formula; space group; functional; bulk modulus [GPa]
orthorhombic Ba2SrY; Pmmm; PET-MAD-S 1.6 (machine-learned potential); 14
tetragonal AgAlSnS4; I-4; PET-OMat-S+D3(BJ) (machine-learned potential); 36